DFT results

- orthorhombic TaIrSi in Pnma, no. 62: HSE06 density of states within about 0.4 eV of the Fermi level 0.174 states/eV per atom
- monoclinic Y7Ga3N2 in P2/m, no. 10, In_Ga defect (12-fold site), site fraction 1/6: r²SCAN density of states within about 0.4 eV of the Fermi level 0.387 states/eV per atom
- tetragonal LaAuGa2Al4 in P4/mmm, no. 123: PBEsol density of states within about 0.4 eV of the Fermi level 0.264 states/eV per atom
- Ta2Nb2Ru in I4/mmm: PBEsol density of states within about 0.4 eV of the Fermi level 0.637 states/eV per atom
- Mg7In2Ga2 in C2/m, Cd substituting for In, 1 in 6: LDA density of states within about 0.4 eV of the Fermi level 0.352 states/eV per atom
- orthorhombic ordered CaGa2Sn0.5Ge0.5 in Cmmm, no. 65: rSCAN density of states within about 0.4 eV of the Fermi level 0.411 states/eV per atom
- tetragonal Ca3Ir4Si4 in I-42m, no. 121: HSE12 density of states within about 0.4 eV of the Fermi level 0.329 states/eV per atom
- rhombohedral RuCo2CuAl4 in R-3m, no. 166, Vac_Cu (q = 0) defect, 32-atom supercell: PBEsol density of states within about 0.4 eV of the Fermi level 0.544 states/eV per atom
- orthorhombic CaV2O4 in Cmcm, no. 63, Ni_V defect, site fraction 1/12: r²SCAN (remark: doubtful) density of states within about 0.4 eV of the Fermi level 0.352 states/eV per atom, spin polarisation near the Fermi level 81.01 %, net spin moment of the cell 19.12 μB, largest spin moment on one atom 1.655 μB
- orthorhombic Mo3VSe8 in Pmm2, no. 25, S_Se defect (site 2 of 4), with 3.12% sulfur: HSE06+D3(BJ) (remark: doubtful: the cells may differ in a second way, such as a distortion that only some of them made, so their differences needn't come from the stated change) density of states within about 0.4 eV of the Fermi level 0.130 states/eV per atom
- monoclinic YCu6Ga6 in C2/m, no. 12: HISS density of states within about 0.4 eV of the Fermi level 0.191 states/eV per atom
- monoclinic Mg11YCu in C2/m, no. 12: AM05 (remark: doubtful) density of states within about 0.4 eV of the Fermi level 0.495 states/eV per atom
- tetragonal Pt2PdNi9 in P4/mmm, no. 123, Vac_Ni (q = 0) defect (site 4 of 4), 48-atom supercell: r²SCAN density of states within about 0.4 eV of the Fermi level 1.128 states/eV per atom, spin polarisation near the Fermi level -73.06 %, net spin moment of the cell 33.18 μB, largest spin moment on one atom 0.932 μB
- tetragonal V2MnCo9 in P4/mmm, no. 123: PBEsol density of states within about 0.4 eV of the Fermi level 1.190 states/eV per atom, spin polarisation near the Fermi level 22.74 %, largest spin moment on one atom 1.913 μB
- monoclinic Hf3Zr2C3N2 in Cm, no. 8, H_C defect (site 1 of 3), site fraction 1/9: HSE06 density of states within about 0.4 eV of the Fermi level 0.181 states/eV per atom
- hexagonal Mn3SnGe2 in P6/mmm, no. 191, Al_Sn defect, site fraction 1/6: r²SCAN density of states within about 0.4 eV of the Fermi level 0.447 states/eV per atom, spin polarisation near the Fermi level -28.34 %, net spin moment of the cell 40.23 μB, largest spin moment on one atom 2.688 μB
- SrAgIn2 in Cmcm, neutral Ag vacancy, 32-atom cell: PBEsol density of states within about 0.4 eV of the Fermi level 0.420 states/eV per atom
- monoclinic Ca2Pd6Sb in C2/m, no. 12: r²SCAN density of states within about 0.4 eV of the Fermi level 0.449 states/eV per atom
- Am4AsP3 in Pm-3m: HSE06 density of states within about 0.4 eV of the Fermi level 0.874 states/eV per atom, spin polarisation near the Fermi level 89.54 %, largest spin moment on one atom 5.989 μB
- A15 trichromium silicide, Cd_Cr defect, site fraction 1/24: rMS-RPBEl density of states within about 0.4 eV of the Fermi level 0.729 states/eV per atom
- alpha′-Ag3In in Pm-3m, no. 221, Mn_In defect, site fraction 1/8: LDA density of states within about 0.4 eV of the Fermi level 0.333 states/eV per atom, spin polarisation near the Fermi level -8.64 %, net spin moment of the cell 4.079 μB, largest spin moment on one atom 3.896 μB
- tetragonal Ir8In in I4/mmm, no. 139, Co_Ir defect (next to 2 In and 10 Ir), site fraction 1/24: r2SCAN+rVV10 density of states within about 0.4 eV of the Fermi level 1.065 states/eV per atom, spin polarisation near the Fermi level 0.10 %, net spin moment of the cell 2.451 μB, largest spin moment on one atom 2.042 μB
- cubic Ir7Rh in Fm-3m, no. 225, Vac_Ir (q = 0) defect (next to 12 Ir), 32-atom supercell: r²SCAN density of states within about 0.4 eV of the Fermi level 0.966 states/eV per atom
- triclinic ordered HfSSe0.5Te0.5 in P1, no. 1, N_S defect (site 2 of 4), site fraction 1/8: LDA density of states within about 0.4 eV of the Fermi level 0.244 states/eV per atom